Simulation summary

With r2SCAN+rVV10 with HSE06 band edges, we obtain for Fm-3m K2PtCl6(111) on P-3m1 La2O3(0001) a valence band discontinuity ΔEv (positive if higher in K₂PtCl₆) of -1.51 eV and a conduction band discontinuity ΔEc (positive if higher in K₂PtCl₆) of -3.85 eV.